DFT results

Within LDA, Xe [#69] (remark: doubtful: it includes the strain energy of another functional's geometry) is found to have a structural energy difference ΔE relative to the fcc phase of 15.79 meV/atom. Within rVV10, Kr [#229] is found to have a structural energy difference ΔE relative to the fcc phase of 7.13 meV/atom. body-centered cubic Ni was studied in CHGNet 0.3.0 (machine-learned potential), where its structural energy difference ΔE relative to the fcc phase equals 76.98 meV/atom. hcp Ar [P63/mmc] was studied in LDA (VWN) (remark: doubtful: it includes the strain energy of another functional's geometry), where its structural energy difference ΔE relative to the fcc phase equals -0.48 meV/atom. Ru [#229] was studied in MACE-MPA-0 (machine-learned potential), where its structural energy difference ΔE relative to the fcc phase equals 507.2 meV/atom. hcp Rh [P63/mmc] was studied in MEAM (force field), where its structural energy difference ΔE relative to the fcc phase equals 32.99 meV/atom. Rn [P63/mmc] was studied in r2SCAN+rVV10, where its structural energy difference ΔE relative to the fcc phase equals -0.03 meV/atom. Pt [R-3m] was studied in RPA@r2SCAN (remark: doubtful: it includes the strain energy of another functional's geometry), where its structural energy difference ΔE relative to the fcc phase equals 83.39 meV/atom.